GFN1-xTB (tight binding) run on spinel Si₃N₄, under biaxial strain of +2.4% in the (001) plane, other dimensions fixed finished: harmonic mean of the directional hole effective masses = 0.860 m_e, strain energy = 18.21 meV per atom, mean in-plane stress (negative in compression) = 12.75 GPa